Computed values

| Formula | Symmetry | Theory | Volume [Å³ per atom] |
|---|---|---|---|
| Nb6Ta5Ti | Immm | PBEsol | 17.5 |
| Ga4SnSb2Te | Fmm2 | PBEsol | 29.1 |
| Ge2Si | P2_1 | PBEsol | 19.6 |
| Hf4PdPtNi2Si4 | Pm | LAK | 17.6 |